interstitial O in amorphous InGaZnO4 of low density (4.75 g/cm³), at a site where it rests at charge 0 as a peroxide ion, with O bonded to Zn at 2.01 Å, In at 2.25 Å, and O bonded to Ga at 1.90 Å, In at 2.27 Å | HSE06 (relaxed in HSE06) (remark: a learned potential made the glass; not checked against measurements, and a related check on crystals missed; the RPA puts such levels lower in energy; one site in one model) | transition level below conduction band (0/-2): 1.02 eV
oxygen vacancy in amorphous indium–gallium–zinc oxide (In:Ga:Zn atomic ratio 2:3:1), 4-site average, local environment of the O site: 2 In, 1 Ga, 1 Zn | hybrid DFT (HSE06) (remark: a learned potential made the glass; not checked against measurements; the RPA puts such levels lower in energy; some of its traps are shallow in r2SCAN, and may ionise in a larger cell) | transition level below conduction band (+2/0): -0.19 eV | transition level below conduction band (+2/0, after any downhill hop at each charge): -0.30 eV | transition level below conduction band (+2/0, with both charges kept at one site): -0.19 eV